According to r2SCAN+rVV10, monoclinic thallium bismuth indium oxide (Tl$_{2}$BiInO$_{4}$) (space group C2/c) has an energy above competing phases of 34 meV/atom.

According to r2SCAN+U, rhombohedral manganese titanium ruthenium oxide (Mn$_{2}$TiRuO$_{6}$) (space group R3) has an energy above competing phases of 45 meV/atom.

According to r²SCAN, monoclinic Al$_{2}$SiO$_{2}$N$_{2}$ (space group P2$_{1}$/m) has an energy above competing phases of 64 meV/atom.

According to HSE06, tetragonal MgSO$_{4}$ (space group I4$_{1}$/amd) has an energy above competing phases of 85 meV/atom.

According to PBE, BiAsO4 (space group P3121) has an energy above competing phases of 4 meV/atom.

According to r2SCAN+rVV10, monoclinic LiGa$_{2}$BrCl$_{6}$ (space group Cc) has an energy above competing phases of 21 meV/atom.

According to PBE, orthorhombic sodium copper germanide (Na$_{3}$CuGe$_{4}$) (space group Pmmn) has an energy above competing phases of -9 meV/atom.

According to r2SCAN+rVV10, tetragonal RuOCl$_{2}$F (space group P4$_{2}$/mnm) has an energy above competing phases of 31 meV/atom.

According to r2SCAN+D4, As1 Br3 Cl4 (space group Cmm2) has an energy above competing phases of 77 meV/atom.

According to r2SCAN+rVV10, tetragonal Tl$_{2}$HgGeTe$_{4}$ (space group I$\bar{4}$2m) has an energy above competing phases of -15 meV/atom.

According to r²SCAN, tetragonal intermetallic La$_{5}$Ni$_{2}$Sn (space group I4/mcm) has an energy above competing phases of 30 meV/atom and a states at Fermi level of 0.78 per eV per atom.

According to PBE, monoclinic Mg$_{2}$As$_{2}$O$_{5}$ (space group C2/c) has an energy above competing phases of 27 meV/atom.

According to r2SCAN+rVV10, K3Sc3Zr2O10 (space group Cm) has an energy above competing phases of 24 meV/atom.

At the r²SCAN level, monoclinic ThO(CN$_{2}$) (space group P2$_{1}$/m) shows an energy above competing phases of 27 meV/atom.

According to PBE, hexagonal cesium sodium bismuth telluride (Cs$_{6}$NaBiTe) (space group P$\bar{6}$) has an energy above competing phases of 27 meV/atom.

According to r2SCAN+rVV10, 2H-WTe$_{2}$ has an energy above competing phases of 30 meV/atom.

At the PBE level, tetragonal PaNTe (space group P4/nmm) shows an energy above competing phases of -246 meV/atom.

At the r2SCAN+rVV10 level, Br6 K1 Rb2 Y1 (space group P4_2/m) shows an energy above competing phases of -1 meV/atom.

According to r²SCAN, B2 LuIr has an energy above competing phases of -108 meV/atom.

At the r²SCAN level, cubic intermetallic Mn$_{3}$RhAl$_{4}$ (space group Im$\bar{3}$m) shows an energy above competing phases of 60 meV/atom and a states at Fermi level of 0.45 per eV per atom.

According to r2SCAN+rVV10, LiVF3 (space group R-3) has an energy above competing phases of 26 meV/atom.

At the r2SCAN+rVV10 level, monoclinic KMnHO (space group Cc) shows an energy above competing phases of 23 meV/atom.

According to r²SCAN, triclinic NaHSO$_{4}$ (space group P1) has an energy above competing phases of 24 meV/atom.

At the r²SCAN level, tetragonal RbV$_{2}$HSe$_{2}$ (space group P4/mmm) shows an energy above competing phases of -92 meV/atom.